Calculated properties

At the diffusion Monte Carlo on cohesion (with LDA's fixed nodes, against r2SCAN+rVV10) level, anti-Ruddlesden-Popper Ca₄Sb₂O shows a correction by diffusion Monte Carlo to the cohesive energy of -0.40 eV per atom.